{"formula": "amorphous gallium zinc oxide with an atomic Ga:Zn ratio of 1:5", "case": "Ga atom (bonded to 5 O at 1.85 to 2.29 Å), quenched, defect-free, sample ID 6", "xc": "r²SCAN with semicore states", "remark": "such values missed their lab check; a learned potential made the glass", "⁷¹Ga C_Q [MHz]": -14.2}
{"formula": "Si0.5Ge0.5(100)-(2×1) with the dangling bond of every dimer atom saturated by one H", "case": "C atom (in C5H5Mg; bonded to H, 2 C and Mg; one of 5 alike) of the adsorbed product of the step Si-H* + MgCp2 → Si-Mg(C5H5)* + CpH, at a coverage of 0.82/nm²", "xc": "r²SCAN ΔSCF on r²SCAN+rVV10 geometries", "remark": "its lab check passed, but had no case like this; one random arrangement of the alloy; the product may have lower forms", "E_B(C 1s) (adsorbate-free surface E_vac = 0, calibrated to one experimental line) [eV]": 289.45}
{"formula": "the aqueous cleavage of the Ge-Ge bond of Ge(OH)-Ge at a corner of a ten-atom cage cut from germanium and capped with H, as on a (111) face (a cluster model of germanium) by water", "case": "3 further explicit waters, in pure water, an alternative to the lowest path found, direct path with no adduct", "xc": "ωB97M-V/SMD//B3LYP-D4", "remark": "this method missed its lab check; rough, as a constrained structure stands in for a saddle; ωB97M-V's barriers for Ge and SiGe are far above those from measured etch rates", "Gibbs energy of activation at 25 °C taken as the largest increase from the reactants or any preceding minimum [kJ mol⁻¹]": 141.2}
{"formula": "GaAs (F-43m) with Ti on 3.12% of the Ga sites (6.9×10²⁰ cm⁻³)", "case": "periodic array of neutral dopants, at the undoped r2SCAN lattice, site symmetry -42m, no spin-orbit coupling", "xc": "LAK on r²SCAN geometries", "remark": "not checked against measurements; another form is close in energy, and other methods may prefer it", "mean energy of the minority-spin Ti d level in the conduction band above the valence band edge [eV]": 2.11, "lower band edge of the minority-spin Ti d states inside the conduction band, above E_V [eV]": 1.59, "top of the minority-spin Ti d-derived conduction-band states, measured from the valence band maximum [eV]": 3.07, "occupancy of the minority-spin Ti d level in the conduction band [%]": 0.0, "share on Ti of the minority-spin Ti d level in the conduction band [%]": 57}